crystal; system; functional; remark; result
a-Y2O3; one Ar atom, diffusion bottleneck in a single cell, its center 1.71 Å from the closest atom of the guest-free glass, closest contact d(Ar–O) = 2.61 Å; rev-vdW-DF2 on r2SCAN+rVV10 geometries; "not checked against measurements; a learned potential made the glass; bonds of the glass change; a lower path may be missing"; "energy barrier for permeation from the gas phase to the highest saddle point on the most favourable path through the glass 4.10 eV; diffusion barrier (highest point on the lowest-barrier path through the glass, relative to the lowest-energy site) 2.65 eV"
a-LaAlO3; one N2 molecule; r2SCAN on r2SCAN+rVV10 geometries; "not checked against measurements; a learned potential made the glass; in some cells a lower path may be missing, or the gas only turns or shifts at the saddle, or one of the path's saddles is unconfirmed, so the barrier may be too low, or what the saddle joins is unconfirmed, or the barrier is only a lower bound for its path, or the top is approximate, as no saddle converged"; overall permeation barrier along the optimal minimum-energy path (MEP) through the glass, referenced to the isolated gas species (5-cell median) 3.23 eV
a-Zr2Al2O7; one Ne atom; rev-vdW-DF2 on r2SCAN+rVV10 geometries; "not checked against measurements; a learned potential made the glass; in some cells counted from a lower form of the glass"; "overall permeation barrier along the optimal minimum-energy path (MEP) through the glass, referenced to the isolated gas species (5-cell median) 3.10 eV; median migration energy Em of 5 model cells (deepest site to the peak of the lowest-barrier path across the glass) 2.60 eV"
a-As2Se3; one NH3 molecule, diffusion bottleneck in a single cell, its center 2.41 Å from the closest atom of the guest-free glass, closest contact d(H–Se) = 2.35 Å; rev-vdW-DF2 on r2SCAN+rVV10 geometries; "not checked against measurements; a learned potential made the glass; a lower path may be missing"; "energy barrier for permeation from the gas phase to the highest saddle point on the most favourable path through the glass 0.30 eV; diffusion barrier (highest point on the lowest-barrier path through the glass, relative to the lowest-energy site) 0.79 eV"
amorphous GeSe2; one CO2 molecule, at one cell's bottleneck, centred 2.13 Å from the nearest atom of the undisturbed glass, closest contact O to Se 2.97 Å; PBE0-D3(BJ) on r2SCAN+rVV10 geometries; "not checked against measurements; a learned potential made the glass"; "energy barrier for permeation from the gas phase to the highest saddle point on the most favourable path through the glass 0.24 eV; diffusion barrier (highest point on the lowest-barrier path through the glass, relative to the lowest-energy site) 0.69 eV"
a-TiO2; one N2 molecule, at one cell's bottleneck, in a ring of 7 Ti and 7 O atoms, centred 1.51 Å from the nearest atom of the undisturbed glass, closest contact N to Ti 2.21 Å; rev-vdW-DF2 on r2SCAN+rVV10 geometries; "not checked against measurements; a learned potential made the glass; bonds of the glass change; a lower path may be missing"; "energy barrier for permeation from the gas phase to the highest saddle point on the most favourable path through the glass 3.79 eV; diffusion barrier (highest point on the lowest-barrier path through the glass, relative to the lowest-energy site) 2.56 eV"
amorphous MgSiO3; one H2O molecule, at one cell's bottleneck, in a ring of 1 Mg, 4 Si and 5 O atoms, centred 1.8 Å from the nearest atom of the undisturbed glass, closest contact H to O 1.57 Å; PBE0-D3(BJ) on r2SCAN+rVV10 geometries; "not checked against measurements; a learned potential made the glass; bonds of the glass change; for the intact gas, which may also react with the glass; a lower path may be missing"; "energy barrier for permeation from the gas phase to the highest saddle point on the most favourable path through the glass 1.56 eV; diffusion barrier (highest point on the lowest-barrier path through the glass, relative to the lowest-energy site) 2.88 eV"
a-In2O3; one H2 molecule, at one cell's bottleneck, in a ring of 4 In and 4 O atoms, centred 1.81 Å from the nearest atom of the undisturbed glass, closest contact H to O 1.89 Å; rev-vdW-DF2 on r2SCAN+rVV10 geometries; "not checked against measurements; a learned potential made the glass; bonds of the glass change; for the intact gas, which may also react with the glass"; "energy barrier for permeation from the gas phase to the highest saddle point on the most favourable path through the glass 1.66 eV; diffusion barrier (highest point on the lowest-barrier path through the glass, relative to the lowest-energy site) 1.02 eV"